First-principles data

With HSE06-D3(BJ)//r2SCAN+rVV10, we obtain for the etch step (*O)3SiF + FNO(g) → (*O)2SiF2 + *ONO (FNO breaking the Si-O back bond) on amorphous SiO2 surface with a coverage of 4.1 OH/nm² (Si site with initial bond lengths Si-F 1.58 Å and Si-O 1.60, 1.61, 1.63 Å, breaking the 1.60 Å bond, 1.45 nm² cell) (remark: r2SCAN+rVV10 missed its lab check on barriers; a lower path may exist; one patch of a glass that a learned potential made; one site of one small amorphous model; the reference surface relaxed to a lower form; the surface is metastable, as it has a lower form) an E(TS) − E(adsorbed reactants) of 0.60 eV, a TS energy relative to isolated reactants of 0.23 eV, an energy barrier for the reverse reaction of 0.09 eV and an E_a,overall (largest value of later-state energy minus earlier-state energy) of 0.60 eV.
With r2SCAN+rVV10, we obtain for the reaction BH3(g) → BH2* + H* (dissociative adsorption) at neighbouring atoms of two dimers in one row (bare Si and bare Si) on otherwise hydrogen-terminated Si(001) 2x1 surface (lateral cell area of 2.36 nm²) (remark: this method missed its lab check on barriers; no saddle was found) an activation barrier from the start of the path of 0.00 eV.